Calculations on the reaction MoCl5 → MoCl5* (between the inhibitors) at a full inhibitor layer of 1,2-ethanedithiol (bound by ethanedithiol → C2H5S2* + ½ H2; 3.4 per nm²) on bare TiN(100) (1.78 nm² cell) with optB88-vdW//r2SCAN+rVV10 (remark: not checked against measurements; its electronic state is in doubt; the adsorbed precursor is ionized, so this holds only at about one per cell; the inhibitors move aside, over an unknown barrier; the reference layer relaxed to a lower form; the top may be a constrained point on the way into the layer) yield a surface reaction barrier starting from the adsorbed state of 0.46 eV.
With r2SCAN+rVV10, we obtain for the reaction Ru(PhEt)(Et-chd) → Ru(PhEt)* + Et-chd (Ru(PhEt)(Et-chd) = (1-ethyl-1,4-cyclohexadiene)(ethylbenzene)ruthenium) on a-Si₂N₂O surface with 1.7 NH₂ nm⁻², 3.4 OH nm⁻² and 3.4 NH nm⁻² (1.18 nm² cell) (remark: this method missed its lab check on barriers; a lower path may exist; from a constrained structure, not a true saddle; its edge-sharing tetrahedra may be unusually reactive; one patch of a glass that a learned potential made; the slab has a lower form) a surface reaction barrier starting from the adsorbed state of 2.65 eV and an apparent activation energy relative to the separated reactants of 1.67 eV.